Computed values

* Co (space group P6_3/mmc), H atoms dispersed at random in the lattice interstices, 6.2 defects per 100 lattice sites, initialized ferromagnetically: DFT-PBEsol approx. Co share of PDOS(EF) 100 %, approx. H share of PDOS(EF) 0.0 %
* MoC (space group P-6m2), cobalt diffusion via vacancies, substituting for Mo, as a complex with a vacant Mo site: PBEsol on r²SCAN geometries magnetic moment of Co at the transition state 0.0 μB
* the gas-phase dissociation Rh(MeCp)(CO) → Rh(CO) + MeCp: PBE0-D3(BJ)//ωB97X-D3(BJ) (remark: not checked against measurements; a ground state's spin is unsure) BDE at 0 K 2.90 eV
* S substituting for Ni at the coincidence interface of NiAl(110) with two sheets of graphene, one solute per 1.04 nm² of interface, 9:20 surface-cell match, rotation angle 30°, graphene under 0.8% and -1.2% in-plane strain: r²SCAN+rVV10 (remark: not checked against measurements; an idealized interface, with no sites tried inside the graphene) energy to move a solute from a substitutional site in bulk NiAl to the NiAl fracture surface (negative if bound) -3.50 eV
* interstitial H near the interface of amorphous HfO2 on amorphous SiO2, 5.5 Å into the amorphous HfO2 from interface 2, bonded to 1 O at charge +2, bonded to 3 Hf at charge -1: DFT-HSE06 (remark: one site in one model; one charge is only metastable; the glass itself may hold the carrier; a charge may be bound only by the small cell; this method missed its lab check) (+2/+1) charge transition level above the VBM of amorphous HfO2 -0.22 eV, EC − Et (+2/+1, a-HfO2) 5.77 eV, (+2/+1) charge transition level above the VBM of amorphous SiO2 0.34 eV, EC − Et (+2/+1, a-SiO2) 7.13 eV
* TaCl5 on clean amorphous InGaZnO4, adsorbed without dissociation, 0.86/nm²: HSE06-D3//r²SCAN+rVV10 (remark: not checked against measurements; partly dissociated, with a bond stretched by over 18%; one small patch, and a learned potential made the glass; a bond of the surface opens) Ead (negative values indicate attraction to the surface) -3.83 eV
* Pca2₁ HfO2, epitaxial constraint: polar phase (001), biaxial strain -3%, orientation chosen by lowest energy for this phase: DFT-PBEsol (remark: not checked against measurements) pseudocubic lattice parameter, shortest axis 4.867 Å, second-longest pseudocubic lattice parameter 5.071 Å, longest pseudocubic axis 5.282 Å
* Ga dangling-bond centre with two As and one O neighbours near the interface of Al2O3 and cation-terminated In0.5Ga0.5As(001), 0.5 Å into the In0.5Ga0.5As from interface 1, the upper cation-terminated (001) face of In0.5Ga0.5As against Al2O3, total charge +1, reaction: Ga-H + H in a bond of the channel → bare Ga + H2: DFT-HSE06 (remark: one path at one site in one model; the bonds that change differ from those named; the products have a lower arrangement; not checked against measurements) energy of the final state with respect to the bare neutral dangling bond, a free H2 molecule and a hole at the In0.5Ga0.5As valence band maximum -0.78 eV
* gas-phase dissociative electron attachment e⁻ + Zr(SMe)4 → Zr(SMe)3 + SMe⁻: ωB97M-V//ωB97X-D3(BJ) (remark: not checked against measurements) thermochemical threshold Eth(0 K) 1.84 eV
* PtSi (space group Pnma), substrate-free layer, 0.72 nm thick, parallel to the (010) plane, 4-monolayer film, J ∥ [100], 300 K: PBEsol + non-self-consistent spin-orbit coupling on rescaled r²SCAN geometries (remark: not checked against measurements) ballistic conductance per unit width 4.35 G₀/nm, ballistic conductance normalised to cross-sectional area 0.468 ×10¹⁵ S/m², specific ballistic conductance (G/A) divided by its bulk value 1.04, fraction of bulk conductivity at the same constant scattering time 0.572
* amorphous Ga2O3, Ga atom (with a share of the trapped electrons; neighbours O at 1.98, 1.99 and 2.20 Å; nearest metal Ga at 2.96 Å; 1.98 Å from the defect) at interstitial H (charge -1; as a hydroxyl; nearest metals Ga at 2.0 Å, Ga at 2.5 Å, Ga at 2.5 Å, Ga at 3.1 Å and Ga at 3.7 Å): HSE06 ΔSCF on r²SCAN geometries (remark: not checked against measurements; a learned potential made the glass; metals trap two of the electrons, and in HSE06 such forms are almost never as stable as charge +1; without the cell's charged background, about 0.2 eV higher per unit of positive charge) core-electron binding energy shift ΔCEBE of Ga 2p from the Ga mean in the defect-free film -1.34 eV
* W (110), bare, reaction HfCl4 → HfCl3* + Cl* at a full inhibitor layer of methanesulfonic acid (bound by MeSO3H → CH3SO3* + ½ H2; 6.1 per nm²), less one molecule per cell,, 1.48 nm² supercell: optB88-vdW//r²SCAN+rVV10 (remark: not checked against measurements; from a constrained structure, not a true saddle; the inhibitors move aside, over an unknown barrier; the top may be a constrained point on the way into the layer) ΔE‡ relative to the separated reactants -0.48 eV, shift of the transition-state energy by the inhibitor, inhibited less uninhibited surface, each at its best site 1.97 eV
* Al(OMe)3 adsorbed on α-cristobalite SiO2(101) with 4.9 single silanols per nm², adsorbed without dissociation, 0.61/nm²: r²SCAN+rVV10 (remark: this method missed its lab check; counts from the monomer, though the vapour can be largely dimers) Ead (negative values indicate attraction to the surface) -1.94 eV
* chlorine at a Σ = 19 (331)[1-10] symmetrical tilt boundary in an fcc copper bicrystal, most favorable segregation site, 1 solute per 1.11 nm²: DFT-r2SCAN shortest Cl-Cu distance from the solute 2.27 Å, net atomic charge of the Cl solute (Bader) -0.58 e, chlorine solute atomic volume from Voronoi analysis 14.4 Å3
* the reaction RuH2(PF3)4* + H* → RuH(PF3)4* + H2* on Al-terminated RuAl(100): harmonic transition-state theory on RPBE//rev-vdW-DF2 log10 of the forward rate constant in s⁻¹ at 200 °C, per site at unit coverages 10.1, log10 of the forward rate constant in s⁻¹ at 300 °C, per site at unit coverages 10.5, log10 of the forward rate constant in s⁻¹ at 400 °C, per site at unit coverages 10.8, log10 of the backward rate constant in site⁻¹ s⁻¹ at 300 °C and unit coverages 2.1
* Cl atom elimination from CCl2I2 upon gas-phase electron capture to leave the CClI2⁻ anion: r²SCAN-D4//ωB97X-D3(BJ) (remark: not checked against measurements) thermochemical threshold Eth(0 K) 0.36 eV
* In-on-Hf substitutional defect near the amorphous HfO2/amorphous InGaZn4O7 heterointerface, interface 1, depth 5.8 Å into a-HfO2, 7 oxygen neighbors: HISS (remark: one site in one model; shallow levels aren't counted) stable charge state across the a-InGaZn4O7 band gap -1 e
* rutile SnO2 (space group P4_2/mnm), Ge(Sn) defect, direction-averaged value for charge-neutral defects: PBEsol (partly with r²SCAN force constants) + T-matrix and Boltzmann transport (remark: the same calculation in r2SCAN missed its lab check) defect concentration nd that lowers κL by 10% at 300 K 1.1e+20 per cm³
* layered hexagonal (held flat) GaN with Ge on 6.25% of the cation sites and compensating vacancies on 2.08% of the cation sites, stress-free, one quasi-random Ga44Ge3N48 cell: DFT-PBEsol (remark: not checked against measurements) ΔE vs. wurtzite (B4) 430.0 meV per formula unit
* interstitial H near the GeO2/Ge(001) interface, 6.3 Å into the Ge from interface 1, bonded to 2 Ge at charge +1, bonded to 1 Ge at charge -1, Fermi level at the VBM of Ge, against H2 molecules: DFT-HSE06 (remark: one site in one model; its depth differs with its charge; not checked against measurements) E^f (q = -1) 1.93 eV
* perovskite SrTiO3:Ca (7 Ca_Sr per 8 f.u.), single SQS cell, stress σ = 0, SG Pm, pseudocubic setting with a ≤ b ≤ c: DFT (LDA) (remark: not checked against measurements; functionals disagree on how polar it is; the cell is polar, so this may be a frozen ferroelectric's response; omits the quantum motion that keeps real SrTiO3 non-polar; includes local shifts around the defects) ionic polarization calculated from formal charges 3.1 μC cm⁻²
* α-Al2O3, Cu(Al) defect, orientationally averaged, 1×10²⁰ cm⁻³ defects in the -2 charge state, Cu displaced from the lattice site on relaxation, without phonon–carrier scattering: HSE06 (partly with r²SCAN force constants) + T-matrix and Boltzmann transport (remark: the same calculation in r2SCAN missed its lab check on dopants that give free carriers; the defect's scattering is probably a little low; may not be converged in the phonon mesh) kL (T = 300 K, boundary scattering length 20 nm) 10.5 W/m-K, kL (T = 300 K, boundary scattering length 100 nm) 16.0 W/m-K, kL (T = 300 K, boundary scattering length 1000 nm) 22.7 W/m-K
* TiN(111), with a full layer of O in the places of the next N, removal of one surface atom as Ti(g), 0.93 nm² surface cell: r²SCAN+rVV10 (remark: not checked against measurements; an upper bound) energy of removal at the most favourable site found, using surface ligands where any are needed 8.48 eV
* N2H4 on clean anatase TiO2(101), adsorbed without dissociation, 0.86/nm²: r²SCAN+rVV10 surface preparation energy (distortion to the adsorption geometry) 0.23 eV, adsorbate deformation energy 0.13 eV, interaction energy of the deformed adsorbate and surface -1.82 eV, ΔEc,nl on adsorption (nonlocal dispersion term) -0.21 eV, change in zero-point energy upon adsorption 0.10 eV, largest harmonic wavenumber of the adsorbed species 3516 1/cm